First-principles data

ZB gallium arsenide, rhodium incorporated on the gallium sublattice, charge state +2 / r²SCAN (remark: such values missed their lab check; one k-point can split like atoms by about 0.3 eV) / average initial-state As 3d core-level shift (CLS, binding-energy scale) from pristine bulk for 3 atoms in the shell 2.4 Å from the defect center, lower in value of the shell's 2 environments: 0.84 eV / initial-state ΔEB(As 3d) w.r.t. perfect crystal (one atom at r = 2.4 Å from defect center, higher-valued of 2 site types at this r): 0.91 eV